Simulation summary

According to r²SCAN, CuAu3InSb (R3m) has a V/N of 19.3 A^3/atom. According to GGA-PBEsol, AgAuAl2O4 (P-6m2) has a V/N of 11.0 A^3/atom. According to PET-OMat-S (machine-learned potential), ZnRhSc2 (P4/mmm) has a lowest q = 0 optical phonon frequency ν_opt (minus sign if imaginary) of 119.8 cm⁻¹. According to OFR2, Zr_Hf (12-fold site) in VHf6As2 (P31m) (1 in 18) (remark: doubtful: it includes the strain energy of another functional's geometry) has a substitution energy E_sub of -0.02 eV. At the AM05 level, the (010) surface of Zn3Hg2S2Te3 (Imm2) (8.5 Å film) shows an ionization potential of 4.75 eV. At the HSE level, In substituting for Ga (site 3 of 3) in Ga3AlP3As (Pmm2) (1 in 12) shows a calculated largest gap near E_F of 2.042 eV and a calculated ε(lowest unoccupied) − ε(highest occupied) of 2.042 eV. According to rev-vdW-DF2, HfZrW4O16 (C2/m) has an effective mass of electrons of 0.83 m_0. At the HSE level, V_Ir^{0} in Rh7Ir (Fm-3m) (32-atom cell, Rh-rich) (remark: doubtful: it includes the strain energy of another functional's geometry) shows a formation energy E_f of 1.88 eV. According to TM, Pd6TaHf (P63/mmc) has an average DOS within approximately ±0.4 eV of the Fermi level of 0.351 states/eV per atom. At the HSE level, the (001) surface of strontium zirconium trioxide (C2/c) (5.5 Å film) shows a surface energy σ of 0.86 J/m². At the HSE level, the (001) surface of tin sesquiselenide (Pnma) (21.4 Å film) shows a calculated bandgap energy of 0.94 eV. At the HSE level, the (110) surface of ZnZrHfMg (P4mm) (6.5 Å film) shows an E_vac − E_F of 3.62 eV.